DFT results

- chalcopyrite MgGeAs2: r2SCAN+rVV10 calculated band gap Eg 1.26 eV
- Ba3SiO5 (I4/mcm): DFT (r2SCAN) bulk modulus 83 GPa
- MgMnN2 (No. 33), spin-unpolarized: DFT (r2SCAN) density 4.00 g/cm^3, E_coh 4.12 eV/atom, Fermi-level density of states 0.521 per eV per atom
- Li2PtIn8 (No. 123): DFT (r2SCAN) mean atomic volume 22.7 Å^3/atom